Calculated properties

Formula & Case & Method & Result \\
\hline
cyclic C(CHCH$_3$)CH(O)CHCHCH adsorbed on the Rh(100) surface & - & rev-vdW-DF2 & net Bader charge on the adsorbate -0.52 e; work function change on adsorption (one adsorbate per 1.16 nm²) -0.81 eV; highest harmonic wavenumber of the adsorbate 3072 cm-1 \\
CH$_3$ on Ir(111) + 2.5 Me-amd/nm² precoverage & 1.61 nm² cell, Me-amd: N,N'-dimethylacetamidinate & rev-vdW-DF2 & net Bader charge on the adsorbate -0.20 e; work function change on adsorption 0.01 eV; highest harmonic wavenumber of the adsorbate 2988 cm-1 \\
COOH adsorbed on Mo(110) precovered with 1.1 PhMe per nm² & A = 1.75 nm² & rev-vdW-DF2 & net Bader charge on the adsorbate -1.05 e; work function change on adsorption 0.00 eV; highest harmonic wavenumber of the adsorbate 3563 cm-1 \\
Ni(CH3NC(CH3)NCH2) adsorbed on Ni/Si-terminated NiSi(010) (axes b < a < c) & - & rev-vdW-DF2 & net Bader charge on the adsorbate -1.38 e; work function change on adsorption (one adsorbate per 1.16 nm²) -1.13 eV; highest harmonic wavenumber of the adsorbate 3063 cm-1 \\
BH$_2$ adsorbed on Ru(10$\bar{1}$5) already carrying 11.8 B adatoms per square nanometre & A = 1.35 nm² & rev-vdW-DF2 & net Bader charge on the adsorbate -0.10 e; work function change on adsorption 0.02 eV; highest harmonic wavenumber of the adsorbate 2517 cm-1 \\
CH3CNHCH3 adsorbed on Co/Si-terminated CoSi2(110) & - & rev-vdW-DF2 & net Bader charge on the adsorbate -0.58 e; work function change on adsorption (one adsorbate per 1.21 nm²) -0.96 eV; highest harmonic wavenumber of the adsorbate 3191 cm-1 \\